Simulation summary

intermetallic VCu2Bi (P-3, no. 147) by r2SCAN+rVV10 → magnetization M 0.00 μB per atom
intermetallic Ti2Mo3Al5 (I-4, no. 82) by r²SCAN → magnetization M 0.00 μB per atom